Computed values

When HfSi5C3Ge3 (space group #156) is calculated with DFT (PBE) (remark: doubtful: it includes the strain energy of another functional's geometry), the formation energy is 0.15 eV/atom.
When MoCo (space group #166) (+1.5% (0001) biaxial strain) is calculated with DFT (PBE), the lattice parameter a is 2.714 Å, the unit-cell parameter c is 12.88 Å, the D_calc is 9.396 g/cm^3, the average nearest-neighbor distance is 2.657 Å, the minimum first-shell distance around Mo is 2.657 Å and the first-shell Mo bond distance (max.) is 2.714 Å.
We ran DFT (PBE) on HfNbN2 (space group P-6m2) (on the lattice of HfMoN2) and found that its average nearest-neighbor distance is 2.100 Å and its average Nb-site bond length (5 nearest neighbors) is 2.147 Å.
When zinc-blende Sn0.5Ge0.5 is calculated with SevenNet-0 (machine-learned potential), the volume is 30.0 Å3/atom.
When GaYP2 (space group P3m1) is calculated with PET-MAD-S 1.6+D3(BJ) (machine-learned potential), the lowest optical phonon frequency at Γ (imaginary shown as negative) is 35.30 1/cm.
We ran MACE-MPA-0 (machine-learned potential) on InGa6As7 (space group #160) (P = 4 GPa) and found that its volume is 23.1 Å3/atom.
When Ga2Pb (space group #227) is calculated with DFT (PBE), the lowest optical phonon frequency at Γ (imaginary shown as negative) is 42.39 1/cm.
When cubic BaSnO3 (space group Pm-3m) is calculated with DFT (PBEsol), the elastic Debye temperature θD is 500.6 K. Measurements on BaSnO3 (Pm-3m) find a Debye temperature of 522 K (ceramic, from elastic constants, 95% dense, ultrasonic pulse-echo).
We ran DFT (PBE) on Li4PdCdAl2 (space group #160) (lattice fixed to that of Li4PdCdIn2) and found that its computed band gap Eg is 0.00 eV.
When Fe2Co3Ni3 (space group #99) (+4.5% (110) biaxial strain) is calculated with DFT (PBEsol), the lattice parameter a is 3.521 Å, the unit-cell parameter c is 7.268 Å, the D_calc is 8.583 g/cm^3, the average nearest-neighbor distance is 2.401 Å, the minimum first-shell distance around Ni is 2.401 Å and the first-shell Ni bond distance (max.) is 2.575 Å.
When ZrPtSe4 (space group #10) is calculated with rVV10, the VRH shear modulus G is 18.84 GPa, the VRH-averaged elastic modulus E is 48.49 GPa and the Poisson's ratio from the Hill-averaged bulk and shear moduli is 0.287.
When MoV3O8 (space group Cm) (at 6 GPa) is calculated with vdW-DF-C09, the computed band gap Eg is 0.00 eV.